Simulation summary

HSE06 run on oxygen interstitial close to the amorphous Al2O3/amorphous SiO2 interface, 0.5 Å from interface 2 on the a-Al2O3 side, q = +1: 1 O + 1 Si neighbours, q = -2: 1 Al + 1 Si neighbours (remark: one site in one model; the defect moves or rebonds away from this site; this method missed its lab check) finished: E_t − E_v (0/-1), a-Al2O3 = 1.86 eV, trap depth below the conduction band of amorphous Al2O3, 0/-1 transition = 3.58 eV, E_t − E_v (0/-1), a-SiO2 = 2.34 eV, trap depth below the conduction band of amorphous SiO2, 0/-1 transition = 5.13 eV, E_t − E_v (-1/-2), a-Al2O3 = 2.12 eV, trap depth below the conduction band of amorphous Al2O3, -1/-2 transition = 3.31 eV